First-principles data

r2SCAN+rVV10 gives the reaction CH(CH3)2* → H* + C3H6(g) (β-hydride elimination; the group's β H atom goes to a surface Ge atom that is two bonds from its site) at the two atoms of one dimer (Ge-CH(CH3)2 and Ge-H) on otherwise clean Si(001)-2×1, with its top layer of Ge (2.36 nm² cell) (remark: a state with two lone dangling bonds may have a lower, spin-polarized form) a new H-Ge bond length in the product of 1.54 Å.